{"formula": "baddeleyite-type hafnium oxide", "case": "Tc-for-Hf substitution, charge +2, spin 1/2, about C1 symmetry, nucleus: Tc with 7 O at 1.82 to 2.27 Å, part of the defect and with the most spin", "xc": "DD-PBE0 on HSE06 geometries", "Voronoi atomic spin population ρ [electrons]": 0.805}
{"formula": "4H-SiC", "case": "(Ti_Si + Cl_C) complex, 4H polytype, charge 0, spin 1/2, on the quasi-cubic site of C and the quasi-cubic site of Si, about Cs symmetry, nucleus: Si with 4 C at 1.83 to 1.90 Å, 3.23 Å from the atom with the most spin, mean of 2 alike", "xc": "DD-PBE0 on HSE06 geometries", "remark": "the ground state is unsure", "Voronoi atomic spin population ρ [electrons]": 0.006}